Calculated properties

Task: estimate the PBEsol result for a neutral N vacancy (next to 1 In and 3 Y) in Y3Al2InN6 in P31m (36-atom cell).
Answer: mean outward relaxation of the nearest neighbours around the defect -0.074 Å and max. displacement of host atoms 0.140 Å

Q: What does LDA give for a two-dimensional crystal of iron nickel chloride FeNiCl₄ in C2/m, #12 (2-layer-thick film)?
A: The WF is 5.92 eV.

Q: What does PBE give for the (11-20) surface of SnGe3 in P3m1 (6.2 Å film, hydrogen-capped)?
A: The ionization potential (IP) is 4.95 eV.

Q: What does PET-OMAD-S (machine-learned potential) give for the orthorhombic WP₂(010) surface (22.3 Å thick film)?
A: The surface energy σ is 1.43 J/m2.